{"compound": "Ga₇P₄As₃", "space_group": "R3, no. 146", "method": "HSE06@PBE", "calculated band gap [eV]": 2.11}
{"compound": "ordered Sn₀.₁₂₅Ge₀.₈₇₅Te", "space_group": "Cm, no. 8", "method": "rVV10", "calculated band gap [eV]": 0.54}
{"compound": "Ag₇In₃", "space_group": "P3m1, no. 156", "system": "-0.8% axial strain in the [0001] direction", "method": "PBE", "calculated band gap [eV]": 0.00}
{"compound": "ordered WS₀.₅Se₁.₅", "space_group": "P3̄m1, no. 164", "system": "P3̄m1 atomic arrangement with 20% mixed pairs", "method": "PBE0", "calculated band gap [eV]": 1.80}